Calculated properties

alpha-ScHO₂ in Pnma, orthorhombic, (010) surface, 6.5 Å thin film by MACE-MPA-0+D3(BJ) (machine-learned potential) → surface energy per unit area 1.54 J m⁻²